DFT results

- VTaO4 (I4_1md, #109): DFT (r2SCAN) ω_max(Γ) of the simulation cell 843.0 cm-1, highest spin magnetic moment among all atomic sites 1.621 Bohr magnetons
- Cs2MoF5 (P4/mmm, #123), (001)-plane biaxial strain: +1.5%: r2SCANh (remark: not the ground state) net magnetic moment μ 0.38 μ_B/atom
- Ga3Al2N4Sb (R3m, #160): HISS (remark: doubtful) D(E) averaged from about 0.2 eV below to about 0.2 eV above E_F 0.079 states/eV per atom
- Sr4PbTeSe4 (I4/m, #87): DFT (r2SCAN) (remark: doubtful) directionally averaged hole effective mass (harmonic mean) 0.230 m_0
- MgV2O6 (C2/m, #12), (010)-plane biaxial strain: -0.8%: hybrid DFT (HSE06) minimum optical phonon frequency ω_min at the Γ point (imaginary modes negative) 87.57 cm-1
- HfZr3F8 (R3m): SevenNet-0+D3(BJ) (machine-learned potential) modulus of rigidity (Hill average) 29.92 GPa, aggregate Young's modulus Y (VRH) 80.17 GPa, elastic stiffness coefficient c11 204.4 GPa, elastic stiffness coefficient c12 132.7 GPa, elastic stiffness coefficient c13 50.30 GPa, elastic stiffness coefficient c33 63.57 GPa
- PbWF6 (R-3, #148): LDA+U+SOC theoretical energy gap 0.00 eV
- Sc2RuIr (P4/mmm, #123): PET-OMAD-S (machine-learned potential) bulk modulus B 152 GPa